First-principles data

With PBEsol, we obtain for H substituting for O (4-fold site) in Ti4O5 (space group I4/m) (1 in 20) a density of states within about 0.4 eV of the Fermi level of 0.496 states/eV per atom.
Calculations on a nickel-on-manganese substitution in Pt3MnY2Si4 (space group P-4m2) (1 in 4) with r2SCAN+rVV10 yield a density of states within about 0.4 eV of the Fermi level of 0.379 states/eV per atom, a spin polarisation near the Fermi level of 4.22 %, a net spin moment of the cell of 10.68 μB and a largest spin moment on one atom of 3.494 μB.
With r2SCAN, we obtain for an indium-on-zinc substitution in Zn3Pd2Sc (space group P6/mmm) (1 in 18) a density of states within about 0.4 eV of the Fermi level of 0.519 states/eV per atom.
Calculations on a neutral vanadium-on-ruthenium antisite in RuMnV6 (space group Amm2) (32-atom cell) with HSE06 yield a density of states within about 0.4 eV of the Fermi level of 0.780 states/eV per atom.
With r2SCAN+SOC, we obtain for an aluminum-on-germanium substitution in Ta2Ge (space group Pnma) (1 in 8) a density of states within about 0.4 eV of the Fermi level of 0.299 states/eV per atom.
With PBEsol, we obtain for NiRhSi3Ge (space group Pm) a density of states within about 0.4 eV of the Fermi level of 0.257 states/eV per atom and an energy of mixing from RhNiSi4 and RhNiGe4 in the R-3m structure of 17.15 meV/atom.
Calculations on an aluminum-on-tin substitution in ζ-Sn3Cu10 (space group P63/m) (1 in 6) with r2SCAN (remark: doubtful) yield a density of states within about 0.4 eV of the Fermi level of 0.214 states/eV per atom.
Calculations on a carbon-on-nitrogen substitution (site 4 of 4) in Mo7TiN8 (space group P-6m2) (12.5% C) with r2SCAN yield a density of states within about 0.4 eV of the Fermi level of 0.431 states/eV per atom.
With r2SCAN+rVV10, we obtain for a neutral Cu-on-Ni antisite (next to 4 Co and 8 Ni) in CoNi6Cu (space group P4/mmm) (32-atom cell) a density of states within about 0.4 eV of the Fermi level of 0.980 states/eV per atom, a spin polarisation near the Fermi level of -69.88 %, a net spin moment of the cell of 22.76 μB and a largest spin moment on one atom of 2.079 μB.
With r2SCAN, we obtain for a gallium-on-germanium substitution (site 2 of 3) in Nb3Ti3Ge4 (space group C2) (1 in 12) a density of states within about 0.4 eV of the Fermi level of 0.427 states/eV per atom.
Calculations on VHf3C4 (space group Pm-3m) with WC yield a density of states within about 0.4 eV of the Fermi level of 0.359 states/eV per atom.
With optB88-vdW, we obtain for HfTe (space group P4/nmm) a density of states within about 0.4 eV of the Fermi level of 0.677 states/eV per atom.
With HSE06, we obtain for an iridium-on-cobalt substitution (6-fold site) in Co7Hf4Ge6 (space group Im-3m) (1 in 14) a density of states within about 0.4 eV of the Fermi level of 0.350 states/eV per atom.
With r2SCAN, we obtain for a neutral Ti-on-Cr antisite in TiTaCr4 (space group F-43m) (24-atom cell) a density of states within about 0.4 eV of the Fermi level of 0.566 states/eV per atom.
With PBEsol, we obtain for an iron-on-cobalt substitution in Zn3Co2Hf3 (space group P31m) (1 in 6) a density of states within about 0.4 eV of the Fermi level of 0.688 states/eV per atom.
Calculations on P substituting for Ge (site 4 of 5) in Ge5Si3C6 (space group Cm) (1 in 15) with HSE06 yield a density of states within about 0.4 eV of the Fermi level of 0.122 states/eV per atom.